We ran r²SCAN on an O atom (bonded to 2 In, 1 Ga and 1 Zn at 1.87 to 2.34 Å) in amorphous mixed oxide of indium, gallium and zinc in the atomic proportions 3:1:2 (pristine structure from quench run 6) (remark: such values missed their lab check; a learned potential made the glass; the sign means little, as η is near 1) and found that its C_Q(¹⁷O) is 2.30 MHz and its asymmetry parameter η of the electric field gradient tensor is 0.92.

We ran r2SCAN ΔSCF on r2SCAN+rVV10 geometries on a Ti atom (bonded to 4 I, and to 3 O of the surface) of intact adsorbed TiI4 on hydroxylated α-Al2O3 (0001) facet with bridge-bonded OH at a surface concentration of 15.3/nm² (adsorbed at an areal density of 0.73/nm²) (remark: its lab check passed, but had no case like this; its calibration, in a metal, may not carry over; less sure, as electrons probably drifted into a level that the hole pulls down; less sure for a transition metal in a compound) and found that its Ti 2p3/2 BE (vs. E_vac of the adsorbate-free surface, one-point calibration to experiment) is 461.30 eV.

When the gas-phase dissociative ionization e⁻ + ReO2F2 → ReOF2 + O⁺ + 2 e⁻ is calculated with ωB97M-V//ωB97X-D3(BJ) (remark: not checked against measurements), the thermodynamic threshold energy at 0 K is 19.23 eV.

When an O atom (neighbours In at 2.16 Å (which has 6 O), In at 2.17 Å (6 O), In at 2.25 Å (5 O), In at 2.45 Å (6 O)) in amorphous In-Ga-Zn oxide (In:Ga:Zn = 4:1:1) (defect-free, quenched sample 3) is calculated with HSE06 ΔSCF on r2SCAN geometries (remark: not checked against measurements; a learned potential made the glass), the ΔBE(O 1s) relative to the O mean in the defect-free film is -0.17 eV.